DFT results

The band of the O-H stretch of hydrogen-bonded OH bonded to Si (the highest in wavenumber of 3 such; one mode per cell) at the reacting site after the step O-H* + SiMe2(NMe2)2 → O-SiMe(NMe2)2* + CH4 on amorphous SiO₂ with 4.1 OH/nm² (slab model with a cell area of 1.5 nm²) was studied in r2SCAN+rVV10 (remark: such values missed their lab check in r2SCAN+rVV10; one small patch, and a learned potential made the glass; the product may have lower forms; rough for a hydrogen-bonded group), where its anharmonic wavenumber ν̃_anh (Morse approximation) equals 3220 cm-1.